Computed values

Si, N–Au defect pair (N_Si–Au_Si), charge -1, spin 1/2, about Cs symmetry, nucleus: Si with 4 Si at 2.35 to 2.37 Å, 3.78 Å from the atom with the most spin, mean of 2 alike
functional: PBEsol on HSE06 geometries
remark: the isotropic part lacks core polarization
isotropic hyperfine constant a(²⁹Si): -20.4 MHz
anisotropic part b of the silicon-29 hyperfine interaction (where A∥ = a + 2b): -3.39 MHz

beta-Si3N4, O–C defect pair (O_i–C_N), charge +2, spin 1/2, on the N site with 3 Si at a mean 1.73 Å, about C1 symmetry, nucleus: Si with 3 N at 1.67 to 1.70 Å and 1 O at 1.78 Å, 2.62 Å from the atom with the most spin
functional: DD-PBE0 on HSE06 geometries
remark: the isotropic part lacks core polarization
isotropic hyperfine constant a(²⁹Si): -31.4 MHz
anisotropic part b of the silicon-29 hyperfine interaction (where A∥ = a + 2b): -2.77 MHz

α-quartz SiO2 (P3221, No. 154), Ir interstitial defect, charge +1, spin 1, about C2 symmetry, nucleus: Si with 4 O at 1.60 to 1.63 Å, 3.4 Å from the atom with the most spin, mean of 2 alike
functional: r²SCAN on HSE06 geometries
remark: the isotropic part lacks core polarization
isotropic hyperfine constant a(²⁹Si): 1.19 MHz
anisotropic part b of the silicon-29 hyperfine interaction (where A∥ = a + 2b): -0.36 MHz

4H-SiC (P63mc, No. 186), H–vacancy defect pair (H_i–V_Si), 4H polytype, charge -2, spin 1/2, on the quasi-cubic site of Si, about C1 symmetry, nucleus: Si with 4 C at 1.84 to 1.90 Å, 1.84 Å from the atom with the most spin
functional: DD-PBE0 on HSE06 geometries
remark: the isotropic part lacks core polarization
isotropic hyperfine constant a(²⁹Si): 27.8 MHz
anisotropic part b of the silicon-29 hyperfine interaction (where A∥ = a + 2b): 1.09 MHz